- β-Si₃N₄(0001) surface terminated with 6.0 NH₂ and 6.0 NH per nm², band of the rock of CH3 bonded to Si (mixed with the antisymmetric Si-C stretch of CH3 bonded to Si; the 3rd highest in wavenumber of 3 such; one mode per cell) at the reacting site after the step N-H* + SiMe2(NMe2)2 → N-SiMe2(NMe2)* + HNMe2, cell area 1.5 nm²: DFT-PBEsol (remark: not checked against measurements; the product may have lower forms; rough, from few k-points) infrared intensity (per cell, summed over both in-plane directions) 2.3 km/mol
- amorphous WO₃, OH coverage 4.1 nm⁻² (native WOx model), bis(ethylcyclopentadienyl)ruthenium adsorbed on a full inhibitor layer of bis(dimethylamino)dimethylsilane (bound by SiMe2(NMe2)2 + 2 H* → SiC4H13N* + C2H7N; 2.0 per nm²), 1.46 nm² surface unit cell, gas-phase pressure of 10 Pa: transition-state theory on HSE06-D3(BJ)//r²SCAN+rVV10 (remark: not checked against measurements; one patch of a glass that a learned potential made; with estimated vibrations) log10 of the equilibrium fractional coverage by the intact molecule, ignoring reactions (250 °C) -6.7
- isolated neutral Al–Nb atom pair, lowest-lying state found, measured from the free-atom dissociation limit: scalar-relativistic Hartree-Fock (remark: not checked against measurements) interaction energy (0.2 Å apart) 9924.4 eV, interaction energy (0.25 Å apart) 6103.9 eV, interaction energy (0.3 Å apart) 3977.9 eV, interaction energy (0.35 Å apart) 2738.1 eV, interaction energy (0.4 Å apart) 1972.4 eV, interaction energy (0.45 Å apart) 1454.8 eV
- wurtzite GaN (space group P63mc), Bi on Ga's site, neutral, 1e20 defects/cm³, averaged over directions: PBEsol (partly with r²SCAN force constants) + T-matrix and Boltzmann transport (remark: the same calculation in r2SCAN missed its lab check) lattice thermal conductivity at 300 K (free paths limited by boundaries to 20 nm) 15.7 W/(m K), lattice thermal conductivity at 300 K (free paths limited by boundaries to 100 nm) 32.5 W/(m K), lattice thermal conductivity at 300 K (free paths limited by boundaries to 1000 nm) 50.9 W/(m K)